DFT results

crystal  case  theory  remark  result
atomic F adsorbed on α-cristobalite SiO2(101) with 4.9 Cl per nm²  0.61/nm² coverage  r2SCAN+rVV10  not checked against measurements; at best metastable, as a reacted form is lower in r2SCAN+rVV10  adsorption energy (negative if bound) -0.66 eV; adsorption energy (against half a free F2 molecule) 0.21 eV
aniline adsorbed on amorphous Al2O3 with 7.2 F per nm²  associative (non-dissociative) adsorption at 0.90 nm⁻²  rev-vdW-DF2//r2SCAN+rVV10  not checked against measurements; one small patch, and a learned potential made the glass; the surface is metastable, as it has a lower form; a bond of the surface opens  adsorption energy (negative if bound) -1.87 eV
CH2CO on Rh(211)  -  r2SCAN+rVV10//rev-vdW-DF2  the same calculation in rev-vdW-DF2 missed its lab check; the slab's lower magnetic state isn't used  adsorption energy (negative if bound) -2.48 eV; formation energy (against CH4(g), H2O(g) and H2(g)) 1.81 eV
MgCp2 adsorbed on β-Si3N4(0001) with 6.0 OH and 6.0 NH per nm²  associative (non-dissociative) adsorption at 0.67 nm⁻²  RPBE-D3//r2SCAN+rVV10  not checked against measurements; the surface is metastable, as it has a lower form  adsorption energy (negative if bound) -0.50 eV
H2O2/m-ZrO2(-111) adsorption system, fluorinated surface with 18.0 fluorine atoms/nm²  associative (non-dissociative) adsorption at 0.75 nm⁻²  rev-vdW-DF2//r2SCAN+rVV10  not checked against measurements; the surface is metastable, as it has a lower form; a bond of the surface opens  adsorption energy (negative if bound) -0.90 eV
CF3COOH adsorbed on H-terminated Si(100)-(2×1) with one H per dimer atom  associative (non-dissociative) adsorption at 0.85 nm⁻²  HSE06-D3//r2SCAN+rVV10  not checked against measurements; at best metastable, as a reacted form is lower in r2SCAN+rVV10  adsorption energy (negative if bound) -0.33 eV
C2H4/m-HfO2(-111) adsorption system, fluorinated surface with 18.3 fluorine atoms/nm²  associative (non-dissociative) adsorption at 0.76 nm⁻²  r2SCAN+rVV10  not checked against measurements; the surface is metastable, as it has a lower form  adsorption energy (negative if bound) -0.48 eV
MoCl5 on O-precovered Mo(110) (6.2 O/nm²)  supercell area of 1.12 nm²  RPBE//rev-vdW-DF2  the same calculation in rev-vdW-DF2 missed its lab check on clean surfaces; the layer rearranges into a higher form than its reference, and a lower one may exist; it may split as it lands  adsorption energy (negative if bound) -3.02 eV
HfCl4 adsorbed on the clean Ru(0001) surface  associative (non-dissociative) adsorption at 0.99 nm⁻²  r2SCAN+rVV10  this method missed its lab check  adsorption energy (negative if bound) -2.91 eV
InMe3 adsorbed on bare rutile TiO2(110)  associative (non-dissociative) adsorption at 0.87 nm⁻²  HSE06-D3//r2SCAN+rVV10  not checked against measurements; depends on the slab's thickness; at best metastable, as a reacted form is lower in r2SCAN+rVV10  adsorption energy (negative if bound) -1.16 eV
COS on clean RuAl(110)  associative (non-dissociative) adsorption at 1.00 nm⁻²  rev-vdW-DF2  the same calculation in r2SCAN+rVV10 missed its lab check; at best metastable, as a reacted form is lower in r2SCAN+rVV10  adsorption energy (negative if bound) -1.77 eV
H2O2 adsorbed on a free monolayer of MoS2, with one top S in 16 missing  coverage 0.72 per nm², intact  RPBE-D3//r2SCAN+rVV10  not checked against measurements; at best metastable, as a reacted form is lower in r2SCAN+rVV10  adsorption energy (negative if bound) -0.26 eV
SiH2(NHtBu)2 adsorbed on Ge(100)-(2×1), with one H on each dimer atom  coverage 0.39 per nm², intact  r2SCAN+rVV10  not checked against measurements  adsorption energy (negative if bound) -0.54 eV
O2 adsorbed on Ir(111) with a precoverage of 2.9 PF3 nm⁻²  supercell area of 1.03 nm²  RPBE//rev-vdW-DF2  the same calculation in rev-vdW-DF2 missed its lab check on clean surfaces  adsorption energy (negative if bound) -0.74 eV; change in adsorption energy from the clean surface (positive if weaker) 0.13 eV
Y(MeCp)3 adsorbed on bare Cu(111)  associative (non-dissociative) adsorption at 0.67 nm⁻²  vdW-DF2  the same calculation in r2SCAN+rVV10 missed its lab check  adsorption energy (negative if bound) -0.70 eV
HF on fluorinated wurtzite ZnO(10-10), surface F density 11.9 × 10¹⁴ cm⁻²  associative (non-dissociative) adsorption at 0.75 nm⁻²  rev-vdW-DF2//r2SCAN+rVV10  not checked against measurements; the surface is metastable, as it has a lower form; at best metastable, as a reacted form is lower in r2SCAN+rVV10  adsorption energy (negative if bound) -0.41 eV